First-principles data

Formula & Space group & System & Functional & Remark & Result \\
\hline
bare W(110) & - & reaction Hf(MeCp)2Me(OMe) → Hf(MeCp)2(OMe)* + Me* (Hf(MeCp)2Me(OMe) = methoxo(methyl)bis(methylcyclopentadienyl)hafnium) at a full inhibitor layer of bis(dimethylamino)dimethylsilane (bound by SiMe2(NMe2)2 → SiC4H12N* + C2H6N*; 1.3 per nm²), 1.48 nm² cell & rev-vdW-DF2//r²SCAN+rVV10 & not checked against measurements; a product has no bond to the surface, and might desorb; the inhibitors move aside, over an unknown barrier & reaction energy (from the separated reactants to the adsorbed products) 0.77 eV \\
amorphous InGaZnO4 (cooled at 270 K/ps) & - & O atom (bonded to 1 In, 1 Ga and 2 Zn; 2.76 Å from the defect) at an O vacancy (charge +2; the missing O was bonded to 1 In and 2 Ga; nearest metals Ga at 2.1 Å, In at 2.2 Å, Ga at 2.4 Å, Zn at 3.0 Å and Ga at 3.0 Å) & r2SCAN & such values missed their lab check; a learned potential made the glass; includes a lasting rearrangement of the glass & quadrupole coupling C_Q of ¹⁷O -3.60 MHz; field-gradient asymmetry η 0.52 \\
orthorhombic Si₂N₂O & Cmc2₁, no. 36 & Sb-on-Si substitution (Sb(Si)), charge 0, spin 1/2, about C1 symmetry, nucleus: O with 1 Si at 1.64 Å and 1 Sb at 1.98 Å, 1.98 Å from the atom with the most spin & HSE06 & - & principal ¹⁷O hyperfine value (smallest in size) -76.7 MHz; principal ¹⁷O hyperfine value (middle in size) -77.7 MHz; principal ¹⁷O hyperfine value (largest in size) -191 MHz; core-polarization part of the isotropic ¹⁷O hyperfine coupling 30.5 MHz \\
4H-SiC & - & Cl-on-C substitution paired with O at an interstitial site (Cl(C)–Oᵢ), 4H polytype, charge -1, Cs symmetry, local vibrational mode: the only one found about its light atoms & HSE06 at r²SCAN's lattice & further local modes may be missing & harmonic wavenumber 1050 cm-1 \\